Computed values

compound & space group & theory & result \\
\hline
Cu2Mn3O8 & C2/m & r2SCAN+U & O a-axis RMS displacement at 298 K 0.073 Å; b-axis RMS displacement of O at 298 K 0.066 Å; O c-axis RMS displacement at 298 K 0.071 Å \\
Nb4NiP & P4/mcc & r2SCAN & Nb c-axis RMS displacement at 298 K 0.065 Å; rms displacement of Nb perpendicular to c at 298 K 0.061 Å; Ni c-axis RMS displacement at 298 K 0.058 Å; rms displacement of Ni perpendicular to c at 298 K 0.062 Å; P c-axis RMS displacement at 298 K 0.066 Å; rms displacement of P perpendicular to c at 298 K 0.064 Å \\
C6H14Cl4N4 & Pnnm & r2SCAN+rVV10 & N a-axis RMS displacement at 298 K 0.139 Å; b-axis RMS displacement of N at 298 K 0.139 Å; N c-axis RMS displacement at 298 K 0.119 Å; Cl a-axis RMS displacement at 298 K 0.184 Å; b-axis RMS displacement of Cl at 298 K 0.145 Å; Cl c-axis RMS displacement at 298 K 0.138 Å \\
Ba2GeTe2Se2 & P2_1/m & r2SCAN+rVV10 & Ba a-axis RMS displacement at 298 K 0.136 Å; b-axis RMS displacement of Ba at 298 K 0.131 Å; Ba c-axis RMS displacement at 298 K 0.111 Å; Ge a-axis RMS displacement at 298 K 0.111 Å; b-axis RMS displacement of Ge at 298 K 0.110 Å; Ge c-axis RMS displacement at 298 K 0.114 Å \\
Mg2FeNbO6 & R3 & r2SCAN+U & Mg c-axis RMS displacement at 298 K 0.076 Å; rms displacement of Mg perpendicular to c at 298 K 0.071 Å; Fe c-axis RMS displacement at 298 K 0.067 Å; rms displacement of Fe perpendicular to c at 298 K 0.063 Å; Nb c-axis RMS displacement at 298 K 0.057 Å; rms displacement of Nb perpendicular to c at 298 K 0.058 Å \\
ZnCr5S8 & I-4m2 & r2SCAN & Zn c-axis RMS displacement at 298 K 0.094 Å; rms displacement of Zn perpendicular to c at 298 K 0.089 Å; Cr c-axis RMS displacement at 298 K 0.088 Å; rms displacement of Cr perpendicular to c at 298 K 0.076 Å; S c-axis RMS displacement at 298 K 0.082 Å; rms displacement of S perpendicular to c at 298 K 0.079 Å \\
Mn2Fe(PO4)3 & C2/c & r2SCAN+U & Mn a-axis RMS displacement at 298 K 0.065 Å; b-axis RMS displacement of Mn at 298 K 0.072 Å; Mn c-axis RMS displacement at 298 K 0.074 Å; Fe a-axis RMS displacement at 298 K 0.066 Å; b-axis RMS displacement of Fe at 298 K 0.092 Å; Fe c-axis RMS displacement at 298 K 0.102 Å \\
CaFe2O4-type MgAl2O4 & - & r2SCAN & Mg a-axis RMS displacement at 298 K 0.083 Å; b-axis RMS displacement of Mg at 298 K 0.073 Å; Mg c-axis RMS displacement at 298 K 0.081 Å; Al a-axis RMS displacement at 298 K 0.059 Å; b-axis RMS displacement of Al at 298 K 0.053 Å; Al c-axis RMS displacement at 298 K 0.053 Å \\
Cu3TaTe3S & R3m & r2SCAN+rVV10 & S c-axis RMS displacement at 298 K 0.095 Å; rms displacement of S perpendicular to c at 298 K 0.103 Å \\
KTb2CuS4 & Cmcm & r2SCAN & K a-axis RMS displacement at 298 K 0.113 Å; b-axis RMS displacement of K at 298 K 0.113 Å; K c-axis RMS displacement at 298 K 0.162 Å; Tb a-axis RMS displacement at 298 K 0.078 Å; b-axis RMS displacement of Tb at 298 K 0.087 Å; Tb c-axis RMS displacement at 298 K 0.085 Å \\
ordered Ga0.75Al0.25P & I-42m & r2SCAN & Ga c-axis RMS displacement at 298 K 0.083 Å; rms displacement of Ga perpendicular to c at 298 K 0.083 Å; Al c-axis RMS displacement at 298 K 0.082 Å; rms displacement of Al perpendicular to c at 298 K 0.083 Å; P c-axis RMS displacement at 298 K 0.077 Å; rms displacement of P perpendicular to c at 298 K 0.078 Å \\
YPSe3S & P-1 & r2SCAN+rVV10 & Se a-axis RMS displacement at 298 K 0.117 Å; b-axis RMS displacement of Se at 298 K 0.136 Å; Se c-axis RMS displacement at 298 K 0.135 Å; S a-axis RMS displacement at 298 K 0.123 Å; b-axis RMS displacement of S at 298 K 0.114 Å; S c-axis RMS displacement at 298 K 0.135 Å \\
In2Te5(I) & - & r2SCAN+rVV10 & In a-axis RMS displacement at 298 K 0.142 Å; b-axis RMS displacement of In at 298 K 0.183 Å; In c-axis RMS displacement at 298 K 0.164 Å; Te a-axis RMS displacement at 298 K 0.143 Å; b-axis RMS displacement of Te at 298 K 0.174 Å; Te c-axis RMS displacement at 298 K 0.147 Å \\
rutile FeF2 & P42/mnm & r2SCAN+U & Fe c-axis RMS displacement at 298 K 0.079 Å; rms displacement of Fe perpendicular to c at 298 K 0.087 Å; F c-axis RMS displacement at 298 K 0.095 Å; rms displacement of F perpendicular to c at 298 K 0.119 Å \\
ErAsTe & Pnma & r2SCAN & Er a-axis RMS displacement at 298 K 0.078 Å; b-axis RMS displacement of Er at 298 K 0.076 Å; Er c-axis RMS displacement at 298 K 0.084 Å; As a-axis RMS displacement at 298 K 0.087 Å; b-axis RMS displacement of As at 298 K 0.082 Å; As c-axis RMS displacement at 298 K 0.079 Å \\
BaZr4(PO4)6 & R-3 & r2SCAN & O c-axis RMS displacement at 298 K 0.114 Å; rms displacement of O perpendicular to c at 298 K 0.114 Å \\
BiAsO3 & P2_1/c & r2SCAN+rVV10 & Bi a-axis RMS displacement at 298 K 0.097 Å; b-axis RMS displacement of Bi at 298 K 0.104 Å; Bi c-axis RMS displacement at 298 K 0.092 Å; As a-axis RMS displacement at 298 K 0.089 Å; b-axis RMS displacement of As at 298 K 0.094 Å; As c-axis RMS displacement at 298 K 0.082 Å \\
NaInSe2 & R-3m & r2SCAN & Na c-axis RMS displacement at 298 K 0.136 Å; rms displacement of Na perpendicular to c at 298 K 0.148 Å; In c-axis RMS displacement at 298 K 0.120 Å; rms displacement of In perpendicular to c at 298 K 0.096 Å; Se c-axis RMS displacement at 298 K 0.103 Å; rms displacement of Se perpendicular to c at 298 K 0.100 Å \\
Mg8B5N10I & Imma & r2SCAN & Mg a-axis RMS displacement at 298 K 0.096 Å; b-axis RMS displacement of Mg at 298 K 0.092 Å; Mg c-axis RMS displacement at 298 K 0.090 Å; B a-axis RMS displacement at 298 K 0.083 Å; b-axis RMS displacement of B at 298 K 0.094 Å; B c-axis RMS displacement at 298 K 0.092 Å \\
CsRb2Au3Sb2 & R-3m & r2SCAN+rVV10 & Sb c-axis RMS displacement at 298 K 0.132 Å; rms displacement of Sb perpendicular to c at 298 K 0.155 Å \\
Y2SnTe4 & C2/m & r2SCAN+rVV10 & Y a-axis RMS displacement at 298 K 0.127 Å; b-axis RMS displacement of Y at 298 K 0.107 Å; Y c-axis RMS displacement at 298 K 0.105 Å; Sn a-axis RMS displacement at 298 K 0.135 Å; b-axis RMS displacement of Sn at 298 K 0.135 Å; Sn c-axis RMS displacement at 298 K 0.146 Å \\
Li2C2O4 & P2_1/c & r2SCAN & O a-axis RMS displacement at 298 K 0.148 Å; b-axis RMS displacement of O at 298 K 0.116 Å; O c-axis RMS displacement at 298 K 0.113 Å \\
KGa(SeO3)2 & Pnma & r2SCAN & Se a-axis RMS displacement at 298 K 0.081 Å; b-axis RMS displacement of Se at 298 K 0.079 Å; Se c-axis RMS displacement at 298 K 0.088 Å; O a-axis RMS displacement at 298 K 0.103 Å; b-axis RMS displacement of O at 298 K 0.106 Å; O c-axis RMS displacement at 298 K 0.114 Å \\
BaMg3(CO3)4 & R32 & r2SCAN & Ba c-axis RMS displacement at 298 K 0.099 Å; rms displacement of Ba perpendicular to c at 298 K 0.092 Å; Mg c-axis RMS displacement at 298 K 0.089 Å; rms displacement of Mg perpendicular to c at 298 K 0.081 Å; C c-axis RMS displacement at 298 K 0.088 Å; rms displacement of C perpendicular to c at 298 K 0.076 Å \\